[r2SCAN] Sc3MgPt2 in Pmc21, (011) surface: E_surf = 1.26 J m-2